DFT results

When LaNiCuGa in R3m, no. 160 is calculated with DFT-PBEsol, the bulk modulus is 88 GPa.
We ran DFT-PBEsol on W₂IrRh in Cmmm, no. 65 and found that its bulk modulus is 346 GPa.